Within r²SCAN+U, TlCuO [I41/a] is found to have a formation energy of -0.62 eV atom⁻¹.
Ca2Te5Cl2 [Cmcm] was studied in rev-vdW-DF2, where its formation energy equals -1.14 eV atom⁻¹.
Cu3K2Se3 [Cmcm] was studied in r²SCAN+rVV10, where its formation energy equals -0.61 eV atom⁻¹.
Within r²SCAN+rVV10, CSe2 [I-42d] is found to have a formation energy of 0.71 eV atom⁻¹.
Within r2SCAN meta-GGA, CoVZr2 [Pnma] is found to have a formation energy of 0.07 eV atom⁻¹.
NiZn2O4 [P4_122] was studied in r²SCAN+U, where its formation energy equals -1.31 eV atom⁻¹.
Within r2SCAN meta-GGA, GaMgF3 [R3m] is found to have a formation energy of -2.90 eV atom⁻¹.
Within r2SCAN meta-GGA, tetragonal ZnNi is found to have a formation energy of -0.25 eV atom⁻¹.
Al5Ga2 [R-3m] was studied in r2SCAN meta-GGA, where its formation energy equals 0.05 eV atom⁻¹.
WSeS [P-3m1] was studied in HSE06+D3, where its formation energy equals -0.76 eV atom⁻¹.
Within r²SCAN+rVV10, zincblende GeSi is found to have a formation energy of 0.01 eV atom⁻¹.
Within HSE06 hybrid DFT, MgK4S3 [C2/m] is found to have a formation energy of -1.24 eV atom⁻¹.
AlReSi [Fdd2] was studied in r2SCAN meta-GGA, where its formation energy equals -0.43 eV atom⁻¹.
RhCa4H12 [Im-3m] was studied in r2SCAN meta-GGA, where its formation energy equals -0.42 eV atom⁻¹.
Sr4V3C3Cl4F4 [Cmcm] was studied in r2SCAN meta-GGA, where its formation energy equals -2.54 eV atom⁻¹.
GaPd5As [P4/mmm] was studied in r2SCAN meta-GGA, where its formation energy equals -0.51 eV atom⁻¹.
Within r2SCAN meta-GGA, Ni3Zr3Sb4 [I-43d] is found to have a formation energy of -0.72 eV atom⁻¹.
Hf3Mg2Ge3 [P6_3/mcm] was studied in r2SCAN meta-GGA, where its formation energy equals -0.46 eV atom⁻¹.
Within HSE06 hybrid DFT, TiCuGdLaO6 [P2_1] is found to have a formation energy of -2.91 eV atom⁻¹.
Be14Pd2CoLi [P3m1] was studied in r2SCAN meta-GGA, where its formation energy equals -0.25 eV atom⁻¹.
Within HSE06 hybrid DFT, SnIn3Ni4Hf4Li3 [R3m] is found to have a formation energy of -0.46 eV atom⁻¹.
Within r²SCAN+U, MoCoHg2O6 [P-1] is found to have a formation energy of -1.23 eV atom⁻¹.
Within r²SCAN+rVV10, MgTe [P6_422] is found to have a formation energy of -0.94 eV atom⁻¹. Experimentally, MgTe (wurtzite (B4), P63mc) has a formation enthalpy of -208 kJ/mol (298 K).
Ni20Ti3P6 [Fm-3m] was studied in r2SCAN meta-GGA, where its formation energy equals -0.52 eV atom⁻¹.
Within HSE06 hybrid DFT, CuLiO2 [P2_1/c] is found to have a formation energy of -1.06 eV atom⁻¹.
BeMgP2S6 [P-31c] was studied in HSE06+D3, where its formation energy equals -0.69 eV atom⁻¹.
Within HSE06 hybrid DFT, AlZnHgCuSe4 [I-4] is found to have a formation energy of -0.70 eV atom⁻¹.
RhBO3 [Cmcm] was studied in r2SCAN meta-GGA, where its formation energy equals -1.68 eV atom⁻¹.
Ag4Cs7 [C2/m] was studied in r2SCAN meta-GGA, where its formation energy equals 0.03 eV atom⁻¹.
CaLaAgSeS2 [Pnma] was studied in r2SCAN meta-GGA, where its formation energy equals -1.79 eV atom⁻¹.
Within r2SCAN meta-GGA, TaOBr3 [P2_1/m] is found to have a formation energy of -1.66 eV atom⁻¹.
Within r2SCAN meta-GGA, FeSb2 [Pnnm] is found to have a formation energy of 0.07 eV atom⁻¹. Measurements on FeSb2 (Pnnm) find a formation enthalpy of -15.1 kJ/mol (298 K).